Calculated properties

With DFT (r2SCAN), we obtain for an O-vacancy defect near the HfO₂(100) (orthorhombic)/SiO₂ (amorphous) interface (5.8 Å into the orthorhombic HfO2 from interface 1, total charge 0, reaction: among the atoms of the O vacancy + H2, a step that breaks Hf-H and forms Hf-H and Hf-H) (remark: one path at one site in one model; a more direct path may be much lower; a doubtful saddle; no saddle lies above both ends; not checked against measurements) an energy of the transition state with respect to the neutral site plus free H₂ of -0.47 eV. Calculations on an O atom (bonded to 1 In and 3 Zn; 3.37 Å from the defect) at interstitial H (charge +1; as a hydroxyl; nearest metals Zn at 2.5 Å, In at 2.6 Å, In at 2.6 Å, In at 2.7 Å and In at 3.1 Å) in amorphous ternary oxide containing indium and zinc in a mole ratio of 1 to 1 with DFT (r2SCAN) (remark: such values missed their lab check; a learned potential made the glass; includes a lasting rearrangement of the glass) yield a ¹⁷O quadrupolar coupling constant C_Q of 2.18 MHz and a ηQ of 0.85. Calculations on tungsten on the Al sublattice at the Σ3 (111)[11̄0] symmetric tilt grain boundary in NiAl with the CsCl structure (7.04 solutes per nm² of boundary) with DFT (r2SCAN) yield a closest W-Ni approach of 2.62 Å, a closest W-Al approach of 2.92 Å, a Bader-analysis charge state of the tungsten solute (negative = electrons gained) of 0.51 e and a change in grain boundary normal expansion with respect to the clean boundary of 0.09 Å. Calculations on a Si atom (bonded to 4 Br) of intact adsorbed SiBr4 on clean Rh(111) (coverage = 1.01/nm2) with r2SCAN ΔSCF on r2SCAN+rVV10 geometries (remark: its lab check passed, but had no case like this; at best metastable, as a reacted form is lower) yield a Si 2p3/2 binding energy (referenced to the Fermi level, calibrated to one measured line) of 102.18 eV. With r2SCAN+rVV10, we obtain for a substrate-free film of 8 cation planes cut parallel to (100) from a halite-type GaN crystal (Fm-3m) (2×2 slab, coverage of 2 HF per 36 Å² on each face) (remark: not checked against measurements; the film left that phase as it relaxed, and what it became depends on the search) a layer-averaged cation Bader charge (cation layer 1 from the surface, mean of top and bottom) of 1.69 e, a layer-averaged cation Bader charge (cation layer 2 from the surface, mean of top and bottom) of 1.62 e, a layer-averaged cation Bader charge (cation layer 3 from the surface, mean of top and bottom) of 1.62 e and a layer-averaged cation Bader charge (cation layer 4 from the surface, mean of top and bottom) of 1.62 e. Calculations on Si–N scission by HF₂⁻(aq) at SiF₂-NH in cyclo-SiF₂NH(SiH₂NH) (Si3N4 cluster model) (with 3 extra explicit water molecules and 1 M etchant, via an associative route) with DLPNO-CCSD(T)/CBS//B3LYP-D4 plus ωB97M-V/SMD solvation (remark: this method missed its lab check) yield a Gibbs free energy change from the separated reactants to the product complex at 25 °C of -154.7 kJ/mol. With HSE06 on r2SCAN geometries, we obtain for an In atom (bonded to 5 O; to 6 O without the defect; 3.42 Å from the defect) at interstitial H (charge +1; as a hydroxyl; nearest metals Ga at 2.3 Å, Ga at 2.4 Å, In at 2.8 Å, Ga at 3.0 Å and Ga at 3.0 Å) in amorphous ternary oxide containing indium and gallium in a mole ratio of 1 to 2 (remark: such values missed their lab check, which had only other elements; a learned potential made the glass) a ¹¹⁵In quadrupole coupling C_Q (eQV_zz/h) of -251 MHz. With r2SCAN-D4//ωB97X-D3(BJ), we obtain for the gas-phase formation of TiBr₂F₂ and HBr from TiBr₃F and HF by protonolysis (remark: the same calculation in ωB97M-V missed its lab check on transition metals' reaction enthalpies) an enthalpy change from reactants to products at 298 K of -28.0 kJ/mol. Calculations on ZnTe (F-43m) with As on 3.12% of the Te sites (5.6×10²⁰ cm⁻³) (periodic array of neutral dopants, at the undoped r2SCAN+rVV10 lattice, no spin-orbit coupling) with LAK on r2SCAN geometries (remark: the same calculation in HSE06 missed its lab check) yield a ΔEBM (pristine host, rigid-band model, equal hole density) of 0.291 eV, a conductivity effective mass of the undoped host with the same number of holes in the rigid-band model of 0.528 mₑ and an unscreened intraband plasma energy ħω_p of the dopant-free host with the Fermi level rigidly shifted to the same hole density of 1.21 eV. With RPBE on r2SCAN geometries, we obtain for substitutional Rh on the Al site (Rh_Al) in cubic ruthenium monoaluminide (RuAl) (No. 221) (remark: not checked against measurements) a Rh impurity formation energy, referenced to bulk Rh and bulk Al of 2.11 eV. Calculations on an O atom (bonded to 2 Ga; to 3 Ga without the defect; 2.60 Å from the defect) at an O vacancy holding two H (charge 0; as two H on metals; the missing O was bonded to 2 Ga and 1 Zn; nearest metals Ga at 1.8 Å, Ga at 2.4 Å, Zn at 2.6 Å, Ga at 3.0 Å and Ga at 3.6 Å) in amorphous In-Ga-Zn oxide (In:Ga:Zn = 1:4:1) with HSE06 on r2SCAN geometries (remark: such values missed their lab check; a learned potential made the glass; includes a lasting rearrangement of the glass) yield a ¹⁷O quadrupolar coupling constant C_Q of -5.01 MHz. With harmonic transition-state theory on rev-vdW-DF2, we obtain for the reaction MoOF4* → MoOF3* + F* on Mo(110) precovered with 10.7 F per nm² (1.12 nm² cell) (remark: this method missed its lab check on clean surfaces' barriers; the layer has a lower arrangement that the search missed; the layer rearranges into a higher form than its reference, and a lower one may exist; may be too fast, as any rise to the separated fragments isn't counted) a base-10 logarithm of the reaction probability per incident gas molecule at 300 °C, if not blocked by the layer of 0.0. With DFT (r2SCAN), we obtain for a freestanding 2.32 nm (0001) film of hexagonal vanadium disilicide (VSi₂) (No. 180) (11-atomic-layer-thick film) (remark: magnetic here, unlike the bulk, perhaps spuriously) a geometry-optimised interlayer separation (layers 1 and 2 from the top) of 2.123 Å, a geometry-optimised interlayer separation (layers 2 and 3 from the top) of 2.111 Å and a geometry-optimised interlayer separation (layers 3 and 4 from the top) of 2.109 Å. With RPBE//rev-vdW-DF2, we obtain for Co(CH2CHCH2)(CO)3 adsorbed on Si-terminated CoSi2(111) precovered with 5.4 CH3 per nm² (1.49 nm² cell) (remark: the same calculation in rev-vdW-DF2 missed its lab check on clean surfaces; the surface itself rearranges) a surface binding energy of the adsorbate, Eb (negative if bound) of 0.33 eV. With ωB97X-D3(BJ), we obtain for gaseous Sn(OH)(iPr-amd)⁻ (doublet, anion of: (N,N'-diisopropylacetamidinato)(hydroxo)tin) (remark: the ion is at best metastable) a zero-point energy of 6.980 eV. Calculations on a normal Ge-Ge bond near the interface between nitrided GeO₂ and Ge(001) (z = 1.1 Å into Ge, with z = 0 at interface 2) with hybrid DFT (HSE06) (remark: one site in one model; one charge is only metastable; its rebonding leaves an atom further out short of a bond; this method missed its lab check) yield a trap energy ET − EV for the +1/0 transition, referenced to the Ge valence band of -1.27 eV.